Simulation summary

[r²SCAN] Cr2SnO6 (space group P4_2/mnm): atomic volume = 10.3 A^3/atom